Within r2SCAN, BiF8LiPb in I-4 is found to have a mean Bader charge (Li) of 0.92 e, a mean Bader charge (Pb) of 2.52 e, a mean Bader charge (Bi) of 2.31 e and a mean Bader charge (F) of -0.72 e.

Within r2SCAN, HNdO5S in P2_1/c is found to have an elastic constant (C46) of 17.4 GPa.